Computed values

HCOOH(ads) → COOH(ads) + H(ads) on Ru(0001) at a C$_{2}$H$_{5}$ precoverage of 4.9 nm⁻², slab cell with a surface area of 1.02 nm² by r²SCAN+rVV10//rev-vdW-DF2 (remark: the same calculation in rev-vdW-DF2 missed its lab check on clean surfaces' barriers; the layer has a lower arrangement that the search missed; the search may have missed a lower arrangement of the layer; the barrier may be far too high, as the top wasn't joined to the reactant; no saddle, as the path falls straight to the products) => energy of the proposed path's top above the adsorbed reactant 0.16 eV, energy of the proposed path's top above the separately adsorbed products 1.07 eV
reaction Cu(P(CH3)3)(Cp)* → Cu(P(CH3)3)* + (Cp)* on Cu(111) by r²SCAN+rVV10//rev-vdW-DF2 (remark: the same calculation in rev-vdW-DF2 missed its lab check; no saddle, as the path falls straight to the products; the top lies below the separated reactants or products) => energy of the proposed path's top above the adsorbed reactant -0.02 eV, energy of the proposed path's top relative to the gas-phase reactant -2.19 eV
Si$_{2}$H$_{6}$* → SiH$_{3}$SiH$_{2}$* + H* over Si-terminated CoSi$_{2}$(111) in the presence of 1.8 PF$_{3}$ per nm², slab cell with a surface area of 1.12 nm² by rev-vdW-DF2 (remark: this method missed its lab check on clean surfaces' barriers; the barrier may be far too high, as the top wasn't joined to the reactant; no saddle, as the path falls straight to the products) => energy of the proposed path's top above the adsorbed reactant 0.36 eV
the reaction SiH3Cl* → SiH2Cl* + H* on Si-terminated NbSi2(10-12) precovered with 9.1 Cl per nm², 1.53 nm² cell by rev-vdW-DF2 (remark: this method missed its lab check on clean surfaces' barriers; the surface itself rearranges; the layer rearranges into a lower form than its reference; an adsorbed state may be short-lived; the layer has a lower arrangement that the search missed; counts from the reactant's rearranged layer; the top may be too high, as its layer is in a higher form than the reactant's; the search may have missed a lower arrangement of the layer; may include a further rebuilding of the surface; the barrier may be far too high, as the top wasn't joined to the reactant; no saddle, as the path falls straight to the products) => energy of the proposed path's top above the adsorbed reactant 0.65 eV
reaction Mo((CH3)3CN)2(N(CH3)2)2* → Mo((CH3)3CN)(N(CH3)2)2* + (CH3)3CN* on Si-terminated tetragonal MoSi2(112) precovered with 4.8 CH3 per nm², slab cell with a surface area of 1.65 nm² by optB88-vdW//rev-vdW-DF2 (remark: the same calculation in rev-vdW-DF2 missed its lab check on clean surfaces' barriers; the surface itself rearranges; the layer rearranges into a higher form than its reference, and a lower one may exist; getting through the layer probably has a higher barrier; no saddle, and the path may rise further) => energy of the proposed path's top above the adsorbed reactant 3.24 eV, energy of the proposed path's top relative to the gas-phase reactant 2.38 eV
fragmentation of surface-bound AlCp(CH$_{3}$CH(CH$_{2}$)CH$_{3}$)2 into Al(CH$_{3}$CH(CH$_{2}$)CH$_{3}$)2 and cyclopentadienyl adsorbates on the aluminum/rhodium-terminated (110) facet of RhAl by optB88-vdW//rev-vdW-DF2 (remark: the same calculation in rev-vdW-DF2 missed its lab check; an adsorbate's ring lies on the surface, and has nearly left its metal; no saddle was found on the path) => energy of the proposed path's top above the adsorbed reactant 0.00 eV
the reaction H2* → 2 H* on Rh(111) precovered with 2.5 (MeCp) per nm², 1.57 nm² cell by r²SCAN+rVV10//rev-vdW-DF2 (remark: the same calculation in rev-vdW-DF2 missed its lab check on clean surfaces' barriers; an adsorbed state may be short-lived; only a state on top of the layer, and a chemisorbed one may have been missed; it may split as it lands; no saddle, as the path falls straight to the products; the slab's lower magnetic state isn't used; the top lies below the separated reactants or products) => energy of the proposed path's top above the adsorbed reactant -0.16 eV
Hf(NH)Br$_{4}$(ad) → Hf(HBr)NBr$_{3}$(ad) on HfN(100) (Hf/N-terminated) by rev-vdW-DF2 (remark: this method missed its lab check; no saddle was found on the path) => energy of the proposed path's top above the adsorbed reactant 2.25 eV
reaction Ni(acac)2* → Ni(acac)* + acac* on Ni/Si-terminated NiSi(111) precovered with 3.9 I per nm², 1.54 nm² cell, acac: acetylacetonate by RPBE//rev-vdW-DF2 (remark: no saddle, and the path may rise further; DFT didn't follow the whole path; the reactant is unbound in this method, so this means little) => energy of the proposed path's top above the adsorbed reactant 0.16 eV
reaction Al(C2H5)(EtCp)* → Al(C2H5)* + (EtCp)* on Al-terminated NiAl(100) by rev-vdW-DF2 (remark: this method missed its lab check; an adsorbate's ring lies on the surface, and has nearly left its metal; no saddle, as the path falls straight to the products) => energy of the proposed path's top above the adsorbed reactant 0.10 eV
the reaction Al(Me-amd)Cl2* → Al(Me-amd)Cl* + Cl* on Al/Cu-terminated θ-CuAl2(101), Me-amd: N,N'-dimethylacetamidinate by r²SCAN+rVV10//rev-vdW-DF2 (remark: the same calculation in rev-vdW-DF2 missed its lab check; an earlier saddle may be higher; no saddle was found on the path) => energy of the proposed path's top above the adsorbed reactant 0.07 eV, energy of the proposed path's top relative to the gas-phase reactant -1.73 eV
the reaction SiH2Cl* → SiHCl* + H* on Sc/Si-terminated ScSi(010) (axes c < a < b) by rev-vdW-DF2 (remark: this method missed its lab check; the barrier may be far too high, as the top wasn't joined to the reactant; no saddle, as the path falls straight to the products) => energy of the proposed path's top above the adsorbed reactant 0.47 eV
the reaction Sc(acac)3* → Sc(acac)2* + acac* on Al/Sc-terminated Al3Sc(111) precovered with 2.5 CH3CH(CH2)CH3 per nm², 2.03 nm² cell, acac: acetylacetonate by optB88-vdW//rev-vdW-DF2 (remark: the same calculation in rev-vdW-DF2 missed its lab check on clean surfaces' barriers; the layer rearranges into a higher form than its reference, and a lower one may exist; no saddle, and the path may rise further) => energy of the proposed path's top above the adsorbed reactant 1.91 eV, energy of the proposed path's top relative to the gas-phase reactant -0.93 eV
SiH$_{3}$N(CH$_{3}$)$_{2}$(ads) → N(CH$_{3}$)$_{2}$(ads) + SiH$_{3}$(ads) on Mo(111) by RPBE//rev-vdW-DF2 (remark: it probably has a faster way to split; no saddle was found on the path) => energy of the proposed path's top above the adsorbed reactant 0.52 eV, energy of the proposed path's top relative to the gas-phase reactant -0.65 eV
elementary step Si$_{2}$H$_{6}$* → 2 SiH$_{3}$* on a NiSi$_{2}$(111) slab with Si termination and 5.2 CH$_{2}$CHCH$_{2}$/nm² precoverage, slab cell with a surface area of 1.15 nm² by r²SCAN+rVV10//rev-vdW-DF2 (remark: the same calculation in rev-vdW-DF2 missed its lab check on clean surfaces' barriers; the surface itself rearranges; the layer rearranges into a lower form than its reference; the layer has a lower arrangement that the search missed; counts from the reactant's rearranged layer; the search may have missed a lower arrangement of the layer; no saddle, and the path may rise further) => energy of the proposed path's top above the adsorbed reactant 2.95 eV
the reaction cyclo[C(CH3)(NCH3)N(CH3)SiH]* → cyclo[C(CH3)(NCH3)N(CH3)Si]* + H* on Ni(111) by r²SCAN+rVV10//rev-vdW-DF2 (remark: the same calculation in rev-vdW-DF2 missed its lab check; no saddle was found on the path; the top lies below the separated reactants or products) => energy of the proposed path's top above the adsorbed reactant -0.01 eV
reaction Al(C2H5)(Cp)* → Al(Cp)* + C2H5* on Al-terminated D023-ZrAl3(110) by optB88-vdW//rev-vdW-DF2 (remark: the same calculation in rev-vdW-DF2 missed its lab check; no saddle, as the path falls straight to the products; the top lies below the separated reactants or products) => energy of the proposed path's top above the adsorbed reactant -0.02 eV
reaction IrCp(CO)2* → Ir(CO)2* + (Cp)* on Ir(111) precovered with 5.6 NH per nm², slab cell with a surface area of 1.61 nm² by optB88-vdW//rev-vdW-DF2 (remark: the same calculation in rev-vdW-DF2 missed its lab check on clean surfaces' barriers; the layer rearranges into a lower form than its reference; the layer has a lower arrangement that the search missed; the barrier may be too high, as the path starts above the reactants' lowest state; counts from the reactant's rearranged layer; the top may be too high, as its layer is in a higher form than the reactant's; the search may have missed a lower arrangement of the layer; no saddle was found on the path) => energy of the proposed path's top above the adsorbed reactant 2.53 eV
SiH$_{2}$I$_{2}$* → SiH$_{2}$I* + I* over Si-terminated TaSi$_{2}$(10$\bar{1}$2) in the presence of 7.9 CH$_{3}$O per nm², slab cell with a surface area of 1.53 nm² by optB88-vdW//rev-vdW-DF2 (remark: the same calculation in rev-vdW-DF2 missed its lab check on clean surfaces' barriers; the surface itself rearranges; the layer rearranges into a lower form than its reference; an adsorbed state may be short-lived; it may split as it lands; the layer has a lower arrangement that the search missed; counts from the reactant's rearranged layer; the top may be too high, as its layer is in a higher form than the reactant's; the search may have missed a lower arrangement of the layer; may include a further rebuilding of the surface; the barrier may be far too high, as the top wasn't joined to the reactant; no saddle, as the path falls straight to the products; further bonds break past the saddle) => energy of the proposed path's top above the adsorbed reactant 1.39 eV
decomposition of Co(CH$_{2}$CHCH$_{2}$)(CO)$_{3}$* to Co(CH$_{2}$CHCH$_{2}$)(CO)$_{2}$* + CO* on the (100) face of CoSi terminated by both cobalt and silicon and carrying 20.5 Co adatoms per square nanometer, slab cell with a surface area of 1.56 nm² by optB88-vdW//rev-vdW-DF2 (remark: the same calculation in rev-vdW-DF2 missed its lab check on clean surfaces' barriers; an adsorbed state may be short-lived; it may split as it lands; the barrier may be far too high, as the top wasn't joined to the reactant; no saddle, as the path falls straight to the products) => energy of the proposed path's top above the adsorbed reactant 0.34 eV
reaction Co(CH3CH(CH2)CH3)(tmeda)Cl* → Co(tmeda)Cl* + CH3CH(CH2)CH3* on Al/Co-terminated CoAl(110), tmeda: tetramethylethylenediamine by r²SCAN+rVV10//rev-vdW-DF2 (remark: the same calculation in rev-vdW-DF2 missed its lab check; a bond is so stretched that an adsorbate may be little more than its pieces; the energy of spin polarization is rev-vdW-DF2's; may be too high, as its change with spin is borrowed; no saddle was found on the path; the slab's lower magnetic state isn't used; further bonds break past the saddle) => energy of the proposed path's top above the adsorbed reactant 0.04 eV
reaction AlCpI* → AlI* + (Cp)* on Al-terminated Ni2Al3(10-11) by RPBE//rev-vdW-DF2 (remark: the barrier may be far too high, as the top wasn't joined to the reactant; no saddle, as the path falls straight to the products) => energy of the proposed path's top above the adsorbed reactant 0.16 eV
IrCl3* → IrCl2* + Cl* step on IrSi(011) with Si termination, axes b < a < c, and 12.7 H per nm² preadsorbed, simulation cell of 1.57 nm² in the surface plane by RPBE//rev-vdW-DF2 (remark: it may split as it lands; the barrier may be too high, as the path starts above the reactants' lowest state; no saddle, and the path may rise further) => energy of the proposed path's top above the adsorbed reactant 0.93 eV
Zn(N(CH$_{3}$)$_{2}$)(C$_{2}$H$_{5}$)* → Zn(C$_{2}$H$_{5}$)* + N(CH$_{3}$)$_{2}$* on the W(110) surface by RPBE//rev-vdW-DF2 (remark: no saddle, as the path falls straight to the products; the top lies below the separated reactants or products) => energy of the proposed path's top above the adsorbed reactant -0.01 eV, energy of the proposed path's top relative to the gas-phase reactant -1.42 eV